First-principles data

[HSE06 hybrid DFT] dilanthanum tritelluride [R-3c, no. 167] (remark: doubtful: it includes the strain energy of another functional's geometry): formation energy per atom = -1.78 eV per atom; vs measured: La2Te3 (I-43d): formation enthalpy = -187.5 kcal/mol (298 K)
[HSE06 hybrid DFT] anatase-type tin(IV) oxide: formation energy per atom = -1.62 eV per atom; vs measured: SnO2 (cassiterite, P42/mnm): formation enthalpy = -581 kJ/mol (298 K)
[r2SCAN meta-GGA] CrW3Si2C6 [P3m1, no. 156] (remark: without LO-TO splitting): highest optical phonon frequency at Γ = 771 cm-1
[r2SCAN meta-GGA] InAgAu4 [C2/m, no. 12], +1.6% uniaxial strain along [001], other dimensions held: lowest optical-branch frequency at the BZ center (negative for an imaginary mode) = 36.48 cm-1
[r2SCAN meta-GGA] CuAu2Sc3 [P4/mmm, no. 123]: density of states N(E) averaged over approximately EF ± 0.2 eV = 0.638 states/eV per atom, direction-averaged Drude plasma frequency = 5.249 eV, bare in-plane plasma frequency ωp,ab = 5.544 eV, Drude plasma energy ħω_p along the c axis = 4.603 eV, ρ0λ averaged over transport directions = 10.61 10⁻¹⁶ Ω m², ab-plane ρ × λ = 9.371 10⁻¹⁶ Ω m²
[MACE-MPA-0 (machine-learned potential)] Au2IrCd3 [P4/mmm, no. 123] (remark: doubtful: it relaxed to a cell whose proportions differ from the given one's by over 8%): mean atomic volume = 18.5 Å3/atom
[DFT (PBEsol)] AgIr2Cu [P4/mmm]: C13 = 198.3 GPa, C33 = 243.4 GPa, C44 = 78.84 GPa, direction-averaged Drude plasma frequency = 6.771 eV, bare in-plane plasma frequency ωp,ab = 7.530 eV, Drude plasma energy ħω_p along the c axis = 4.914 eV
[DFT (PBEsol)] LaAcK2Se4 [P2/m, no. 10]: formation energy per atom = -1.79 eV per atom